Task: estimate the revPBE result for the (1 0 0) TiVGe2Si2 surface [C2] (6.3 Å thick film).
Answer: work function Φ 4.00 eV

Q: What does WC give for a (010)-oriented film of PtNiGeSi (≈12 Å thick, Pt → Ir substitution at the outermost Pt sites) (remark: doubtful)?
A: The D(EF) is 0.341 states/eV per atom.

Q: What does PBE+D3(BJ) give for an isolated sheet of Cu2TeS2Se2 [Fmm2] (2-layer) (remark: doubtful)?
A: The electron affinity χ is 5.27 eV.

Task: estimate the LDA+U result for the (1 0 0) Bi2NbVO8 surface [I-4m2] (7.4 Å thick film) (remark: doubtful: it includes the strain energy of another functional's geometry).
Answer: surface energy γ 0.51 J/m²

Task: estimate the PET-MAD-S 1.6 (machine-learned potential) result for MgZn3Sn2Si2N8 [C2].
Answer: polycrystalline shear modulus in the Voigt-Reuss-Hill approximation 90.05 GPa, VRH Young's modulus 228.8 GPa, maximum zone-centre phonon frequency ω_max of the modelled cell 815.0 1/cm, mixing energy relative to Mg2SnSiN4 and Zn2SnSiN4 in the I-4 structure -0.996 meV atom⁻¹, Voigt-Reuss-Hill Poisson ratio ν_VRH 0.270 and polycrystalline longitudinal sound velocity 7.229 km/s

Q: What does PW91 give for Tl3AsSe2S [Cm]?
A: The calculated band-gap energy is 0.73 eV.

Q: What does r2SCAN meta-GGA give for the (11-20) surface of LaY [P3m1] (3.7 Å film) (remark: doubtful: this method may have relaxed the cell to another structure than the given one)?
A: The surface energy γ is 0.99 J/m².

Q: What does HSE06@PBE give for the (010) surface of Ta2O5 [Pmmn] (19.5 Å film)?
A: The calculated band-gap energy is 2.79 eV.
In experiments on bulk Ta2O5 (phase not stated), the band gap is 3.9 eV.

Q: What does r²SCAN+D3(BJ) give for Se substituting for As (Se(As)) in aluminum arsenide (1-in-16 replacement) (remark: doubtful)?
A: The total magnetization of the cell is 0.137 μB and the highest spin magnetic moment among all atomic sites is 0.002 μB.

Task: estimate the revTPSS result for a neutral Sn-on-Ge antisite (site 2 of 4) in SnGe4Te5 [Cm] (30-atom cell, from the pure elements) (remark: doubtful).
Answer: energy of formation -0.33 eV

Task: estimate the PBE+D3(BJ) result for a neutral N interstitial in GeSi2N4 [Cc] (28-atom cell, from the pure elements) (remark: doubtful: it includes the strain energy of another functional's geometry).
Answer: energy of formation 3.99 eV

Q: What does EAM (force field) give for B2 MgAu [Pm-3m]?
A: The elastic stiffness c11 is 86.19 GPa, the elastic stiffness c12 is 103.2 GPa and the elastic stiffness c44 is 65.94 GPa.